With RPBE ΔSCF on r2SCAN+rVV10 geometries, we obtain for a surface Ir atom (bonded to 9 Ir, and to I and Hf of the adsorbate; 1.2 Å below the adsorbate-free surface's top heavy atom) beside reacted HfI4 (split into HfI3 (on Ir and O) and I (on Ir)) on Ir(111)-(2×2) with 0.25 ML of O in fcc sites (surface coverage 0.98 nm⁻²) (remark: its lab check passed, but had no case like this; other products may be lower) a core-level Ir 4f7/2 binding energy (from the Fermi level, calibrated to one measured line) of 60.43 eV and a core-level Ir 4f7/2 binding-energy shift (relative to the substrate's own line) of -0.38 eV.